Simulation summary

Calculations on a C atom (in C3H10HfNO2; bonded to 2 H, N and C) of the adsorbed product of the step O-Hf(NEtMe)2(OH)* + H2O → O-Hf(NEtMe)(OH)2* + HNEtMe (earlier: Hf(NEtMe)4 binds at O-H and loses NEtMe as HNEtMe, then H2O replaces the grafted group's NEtMe with OH, releasing HNEtMe) on α-cristobalite SiO$_2$ (101) with silanol number α$_{OH}$ = 4.9 nm⁻² (single silanols) (coverage 0.61 per nm²) with r²SCAN on r²SCAN+rVV10 geometries (remark: the product may have lower forms) yield a Bader charge of C (ground state) of 0.40 e, a Bader charge of C (with the core hole, counting its charge) of -0.74 e and an adsorbate's gain of Bader electrons with the core hole (which overstates the charge transfer) of 0.10. Calculations on a C atom (in C6H14NSi; bonded to 3 H and C; one of 4 alike) of reacted SiH3(NiPr2) (split into C6H14NSi (on O and Ru) and 3 × H (on Ru)) on O-precovered Ru(0001) (0.25 ML, hcp sites, 2×2) (coverage 0.99 per nm²) with r²SCAN on r²SCAN+rVV10 geometries (remark: other products may be lower) yield a Bader charge of C (ground state) of 0.03 e and a range of the initial-state C 1s shifts over the like atoms (highest less lowest) of 0.21 eV.